{"compound": "elementary step (CH3)2NNH2* → CH3N(CH2)NH2* + H* on Ru(0001) precovered with 1.9 cyclopentadienyl groups per nm²", "system": "1.59 nm² cell", "method": "harmonic transition-state theory on RPBE//rev-vdW-DF2", "remark": "any barrier to entering the layer is left out; may be too fast, as any rise to the separated fragments isn't counted", "log10(s_r) at 300 °C, with s_r the reactive sticking coefficient without blocking by the layer": -13.8}
{"compound": "the reaction HCHO* → HCO* + H* on Ir(111) precovered with 1.9 hfac per nm²", "system": "1.61 nm² cell, hfac: hexafluoroacetylacetonate", "method": "harmonic transition-state theory on rev-vdW-DF2", "remark": "this method missed its lab check on clean surfaces' barriers; any barrier to entering the layer is left out; the saddle is mainly another motion than the bond's breaking", "log10(s_r) at 300 °C, with s_r the reactive sticking coefficient without blocking by the layer": 0.0}